[r2SCAN] intermetallic V5W2Mo5 [C2/m] (remark: metallic, and in good metals electrons carry most of the heat): bulk modulus divided by modulus of rigidity = 2.84, longitudinal sound velocity = 5.92 km s⁻¹, transverse speed of sound = 2.89 km s⁻¹, vm = 3.25 km s⁻¹, TD = 396 K, lower limit of lattice thermal conductivity = 1.1 W m-1 K-1